Simulation summary

MACE-MPA-0 (machine-learned potential) gives MnFe5GeGa (space group Amm2) (+0.5% uniaxial strain along [010]) a volume of 12.1 Å³ per atom.